Relaxed structures from a DFT study of the aqueous oxidation of the Si-H bond of Si-H on the dimer of a nine-atom cage cut from Si(100) and capped with H (a cluster model of silicon) by H2O2 with HCl; 3 further explicit waters, its parts already together, one-step oxidation

They can include metastable forms and fragments. Learned potentials proposed many of the starting structures.

The reactants' complex (1 Cl, 23 H, 5 O and 9 Si atoms, singlet), relaxed in B3LYP-D4 in a continuum of water:
38
pbc="F F F"
Si 1.788 -2.553 -2.838
Si 0.483 -0.646 -2.377
Si 1.488 0.406 -0.536
Si 1.056 -1.156 1.168
Si 2.807 -2.707 0.881
Si 2.009 -3.944 -0.951
Si -0.117 -4.469 -0.104
Si -0.897 -2.332 0.516
H -1.958 -2.39 1.555
Si -1.574 -1.407 -1.54
O -0.924 3.733 -1.094
O -1.796 2.597 -1.18
Cl -1.895 1.033 1.479
O -3.136 3.81 2.238
O 0.38 2.861 2.586
O -0.906 4.699 1.376
H 3.141 -2.131 -3.299
H 1.165 -3.333 -3.946
H 0.377 0.211 -3.592
H 2.956 0.552 -0.745
H 0.936 1.759 -0.276
H 1.006 -0.58 2.537
H 4.118 -2.045 0.635
H 2.963 -3.615 2.052
H 2.842 -5.134 -1.287
H -1.009 -5.138 -1.091
H 0.033 -5.377 1.069
H -2.583 -0.324 -1.431
H -2.136 -2.47 -2.421
H -0.05 3.373 -1.342
H -1.732 2.159 -0.284
H -0.219 2.131 2.291
H -3.908 4.02 1.687
H -2.926 2.863 2.045
H -0.289 4.034 1.875
H 1.249 2.651 2.208
H -1.853 4.46 1.718
H -0.892 4.395 0.417

The products' complex (1 Cl, 23 H, 5 O and 9 Si atoms, singlet), relaxed in B3LYP-D4 in a continuum of water:
38
pbc="F F F"
Si 3.338 -2.907 -0.666
Si 1.316 -3.828 0.11
Si 0.776 -2.841 2.17
Si 0.428 -0.606 1.523
Si 2.579 0.32 1.312
Si 3.243 -0.559 -0.763
Si 1.384 0.085 -2.048
Si -0.376 -0.737 -0.717
H -1.765 1.631 -1.558
Si -0.488 -3.045 -1.179
O -1.786 0.126 -1.02
O -1.793 2.631 -1.718
Cl -3.797 0.632 1.185
O -1.657 2.76 2.16
O -0.177 3.488 0.031
O -4.07 3.164 -0.657
H 3.644 -3.441 -2.023
H 4.443 -3.323 0.243
H 1.41 -5.314 0.154
H -0.47 -3.45 2.715
H 1.847 -2.97 3.195
H -0.46 0.145 2.447
H 2.513 1.806 1.213
H 3.477 -0.039 2.442
H 4.53 -0.007 -1.27
H 1.33 1.57 -2.151
H 1.373 -0.487 -3.421
H -0.367 -3.345 -2.632
H -1.755 -3.648 -0.677
H -2.467 0.189 -0.291
H -2.716 2.913 -1.365
H 0.656 2.991 0.014
H -2.303 2.069 1.884
H -1.134 2.338 2.86
H -1.094 3.017 -1.047
H -0.65 3.201 0.86
H -4.134 2.381 -0.057
H -4.828 3.092 -1.258

The reactants' complex (1 Cl, 23 H, 5 O and 9 Si atoms, singlet), relaxed in B3LYP-D4 in a continuum of water:
38
pbc="F F F"
Si -0.363 -0.708 -4.093
Si 1.598 0.229 -3.189
Si 3.159 -1.477 -2.781
Si 2.024 -2.734 -1.147
Si 0.47 -4.021 -2.358
Si -1.217 -2.433 -2.737
Si -1.509 -1.628 -0.549
Si 0.715 -1.152 0.049
H 0.973 -1.167 1.513
Si 1.169 0.911 -0.984
O -1.613 0.204 2.912
O -1.058 1.046 1.9
Cl -2.906 3.054 1.137
O 0.951 2.186 2.846
O -1.113 4.104 3.585
O -1.948 1.851 4.9
H -1.393 0.359 -4.243
H -0.073 -1.245 -5.452
H 2.108 1.317 -4.071
H 4.423 -0.891 -2.251
H 3.489 -2.287 -3.984
H 2.927 -3.543 -0.283
H -0.067 -5.149 -1.545
H 1.058 -4.582 -3.604
H -2.453 -3.001 -3.344
H -2.38 -0.425 -0.477
H -2.104 -2.691 0.307
H 0.025 1.854 -0.867
H 2.373 1.569 -0.402
H -1.785 1.793 1.617
H -1.769 0.837 3.699
H -0.185 1.51 2.296
H 1.33 1.707 3.603
H 1.675 2.283 2.205
H -1.685 3.964 2.8
H -0.267 3.689 3.331
H -2.881 1.936 5.149
H -1.698 2.731 4.514
